Simulation summary

* VCo3 in I4/mmm, no. 139: mBEEF (remark: doubtful: it includes the strain energy of another functional's geometry) formation energy per atom -0.18 eV per atom
* CaCu2Ga in R-3m: PBEsol formation energy per atom -0.27 eV per atom
* ordered Hf3Al0.5Ga0.5N in Amm2, no. 38: SevenNet-0 (machine-learned potential) formation energy per atom -1.02 eV per atom
* La6Zn4CdSi in Cmmm, no. 65: r2SCAN+SOC (remark: doubtful: it includes the strain energy of another functional's geometry) formation energy per atom -0.39 eV per atom
* OsAsP in P2/m, no. 10: SCAN+rVV10 formation energy per atom -0.41 eV per atom
* Zr6C2N in P-31m: PBEsol formation energy per atom -0.88 eV per atom
* ordered SnS0.25Se0.5Te0.25 in R3m, no. 160: HSE06 formation energy per atom -0.34 eV per atom
* ScHf3C2Te2 in P-3m1, P-3m1 order with 17% unlike pairs: PET-MAD-S 1.6 (machine-learned potential) formation energy per atom -1.02 eV per atom
* Fe6InSi in P-6m2, no. 187: PBEsol formation energy per atom -0.04 eV per atom
* InGa2AlP4 in P-42m: r2SCAN formation energy per atom -0.52 eV per atom
* Pb3P4 in P-43m: LDA (remark: doubtful: this method may have relaxed the cell to another structure than the given one) formation energy per atom 0.30 eV per atom
* C8H5IN2O6 in P-1, no. 2: HSE06+D3(BJ) (remark: doubtful: it includes the strain energy of another functional's geometry) formation energy per atom -0.19 eV per atom
* Ge3NO4F3 in R3, no. 146: rev-vdW-DF2 formation energy per atom -1.30 eV per atom
* In2CuCrS4 in Amm2: PBEsol formation energy per atom -0.38 eV per atom
* CrFeH in Pmma: HSE06 (remark: doubtful: it includes the strain energy of another functional's geometry) formation energy per atom 0.95 eV per atom
* LiGeBiSe3 in Cm: MS1 (remark: doubtful: it includes the strain energy of another functional's geometry) formation energy per atom -0.50 eV per atom